Calculated properties

Calculations on an B atom inserted into amorphous Ta50N32O18 (relaxed from the largest voids, site-averaged) with RPBE on r2SCAN geometries (remark: the same calculation in r2SCAN missed its lab check; a learned potential made the glass; the glass settled further at some sites; single hops understate the barrier to diffusion) yield a minimum single-hop barrier of 1.04 eV and a dissolution energy at the saddle point of the lowest-barrier hop, relative to bulk B of 1.39 eV. Calculations on a ferroelectric Pca2_1 ZrO2(001) film sandwiched between Ti-terminated TiN(111) electrodes under short-circuit conditions (8 cation planes thick, rock-salt TiN strained to fit the film, abrupt single-domain model, polarization counted from cubic fluorite, with 1/2 H added for each outermost cation at its top interface, polarized toward the top interface) with PBEsol with a finer k-mesh on r2SCAN+rVV10 geometries (remark: not checked against measurements; includes any change in the interface's reconstruction) yield an energy of H addition to the stoichiometric interface, relative to H2 at 0 K, uncorrected of -0.99 eV per H added. With r2SCAN+rVV10, we obtain for a Si dangling bond with three Si back-bonds in the near-interface region of Si(001) covered by HfO2 (0.7 Å into the Si from interface 2, the lower (001) face of Si against HfO2, total charge 0, reaction: Si• + H2O → Si-OH + H) (remark: one path at one site in one model; the bonds that change differ from those named; the released atom ends up bonded, not free; only one step of a longer route, starting from an intermediate; not checked against measurements) an ETS − EFS of 1.66 eV. With r2SCAN molecular dynamics, we obtain for a recoiling W atom in tungsten disulphide (2H, PKA with 6 S neighbours, 150 atoms, T = 0 K, r2SCAN+rVV10 lattice, direction [0.69 0.31 -1 -0.51], 31° from the closest bond vector, passing 1.2 Å from the S atom 2.1 Å ahead) (remark: not checked against measurements) an E_stored (relaxed defects, E_PKA = 17.2 eV) of 9.53 eV. Calculations on Sc on Si's site next to Sc on Si's site in 4H-SiC (P63mc) (on the quasi-cubic site of Si and the quasi-cubic site of Si, net spin 0 μB at charge 0 and 1 μB at charge -1, in a metastable form at charge -1) with r2SCAN (remark: the spin is unsure; may be a broken-symmetry spin state; such values missed their lab check) yield an emission FWHM at 0 K for electron capture in charge state 0 of 0.32 eV. Calculations on the etch step (*Si)Si(OH)3 + H2O2(g) → *Si(OH) + Si(OH)4(g) (H2O2 breaking the last Si-Si back bond; once the site has reacted with 2 H2O) on H/Si(110) at a coverage of one H on every top-layer Si atom (in-plane cell area of 1.25 nm²) with transition-state theory on HSE06-D3(BJ)//r2SCAN+rVV10 with a ωB97M-V cluster correction (remark: r2SCAN+rVV10 missed its lab check on barriers; a lower path may exist) yield a base-10 logarithm of the reaction rate in s⁻¹ per unoccupied site, starting from the gaseous reactant at 1 Torr and 25 °C of -13.9, a base-10 logarithm of the reaction rate in s⁻¹ per unoccupied site, starting from the gaseous reactant at 1 Torr and 250 °C of -7.6, a base-10 logarithm of the reaction rate in s⁻¹ per unoccupied site, starting from the gaseous reactant at 1 Torr and 600 °C of -4.0, a log₁₀[k(25 °C)/s⁻¹] for reaction from the adsorbed complex of -10.5, a log₁₀[k(250 °C)/s⁻¹] for reaction from the adsorbed complex of -1.1 and a log₁₀[k(600 °C)/s⁻¹] for reaction from the adsorbed complex of 4.0. Calculations on the etch step (*Ge)(*Si)(*SiH)Ge(OH) + H2O(g) + H2O(g) → (*Ge)(*SiH)Ge(OH)2 + *SiH + H2O(g) (H2O breaking the Ge-Si back bond, with a second H2O as the proton's relay) on Si0.5Ge0.5(100)-2×1 with one H saturating the dangling bond of each dimer atom (Ge with O at 1.81 Å, Si at 2.40 and 2.48 Å and Ge at 2.45 Å in the initial state, 2.40 Å bond ruptured, 1.22 nm² per cell) with r2SCAN+rVV10 (remark: not checked against measurements; one random arrangement of the alloy) yield a simultaneous adsorption energy of both reactant molecules (below zero when bound) of -1.03 eV, a ΣE(isolated products) − ΣE(isolated reactants) of 0.25 eV, a reaction energy ΔEr (free reactants to adsorbed products, desorption excluded) of -0.25 eV and a desorption energy of the gas-phase product of 0.50 eV. With r2SCAN+rVV10//rev-vdW-DF2, we obtain for Cl on TaSi2(10-12), Si-terminated and precovered with 15.7 Si adatoms/nm² (A = 1.53 nm²) (remark: the same calculation in rev-vdW-DF2 missed its lab check on clean surfaces; the surface itself rearranges; the layer rearranges into a lower form than its reference; an adsorbed state may be short-lived; the layer has a lower arrangement that the search missed; the layer is metastable) a surface binding energy of the adsorbate, Eb (negative if bound) of -3.92 eV.